Zn3Ca (Cmcm) by DFT (r2SCAN) => field gradient Vzz (Ca) 1.37 ×10²¹ V/m², field gradient's asymmetry (Ca) 0.61, quadrupole coupling size (Ca) 1.35 MHz, highest NQR line (Ca) 0.278 MHz
Al8Cu4Er (I4/mmm) by DFT (r2SCAN) => reflectance (450 nm) 67 %, reflectance (550 nm) 65 %, reflectance (633 nm) 64 %, reflectance (650 nm) 63 %
PtDyAs (P6_3/mmc) by DFT (r2SCAN) => mean Bader basin volume (Dy) 15.8 Å³, mean Bader basin volume (Pt) 23.4 Å³, mean Bader basin volume (As) 20.8 Å³
Pt2RuMg8 (Immm) by DFT (r2SCAN) => shear modulus 36.0 GPa, Young's modulus 94.0 GPa, Poisson ratio 0.31, density 5.81 g/cm³, hydrostatic bulk modulus 80.2 GPa, universal anisotropy index 0.57
PtZn3Nd4Ba4O15 (P6_3mc) by DFT (r2SCAN) => mean Bader basin volume (Ba) 23.0 Å³, mean Bader basin volume (Nd) 16.0 Å³, mean Bader basin volume (Zn) 10.7 Å³, mean Bader basin volume (Pt) 11.7 Å³, mean Bader basin volume (O) 13.8 Å³
C10H19Cl2N5O2 (P-1) by r2SCAN+rVV10 => electrons per atom (filled shells, C 2p) 2.7, band centre from the valence band top (filled shells, C 2p) -5.11 eV, electrons per atom (filled shells, H 1s) 0.6, band centre from the valence band top (filled shells, H 1s) -5.87 eV, electrons per atom (filled shells, O 2p) 4.7, band centre from the valence band top (filled shells, O 2p) -2.66 eV
GdB2C2 (P4/mbm) by DFT (r2SCAN) => colour CIELAB (L*) 58, colour CIELAB (a*) 8, colour CIELAB (b*) 5, colour CIELAB (C*) 9
CsCuB2F8 (R-3) by DFT (r2SCAN) => electron mass (in the ab plane) 0.71 m_e, electron mass (along c) 0.74 m_e
Ga4Cu4Sc3 (Immm) by DFT (r2SCAN) => field gradient Vzz (Cu) -2.47 ×10²¹ V/m², field gradient's asymmetry (Cu) 0.05, quadrupole coupling size (Cu) 13.1 MHz, highest NQR line (Cu) 6.56 MHz
C9H8Br2O3 (P2_1) by hybrid DFT (HSE06) => computed least direct gap 3.38 eV, computed band gap with spin-orbit coupling 3.23 eV
CoMn4V5 (P4/mmm) by DFT (r2SCAN) => wavelength (dip in reflectance) 580 nm, reflectance (dip in reflectance) 49 %
Rh3Zr2Sc (P4/mmm) by DFT (r2SCAN) => mean Bader basin volume (Sc) 10.4 Å³, mean Bader basin volume (Zr) 13.4 Å³, mean Bader basin volume (Rh) 22.3 Å³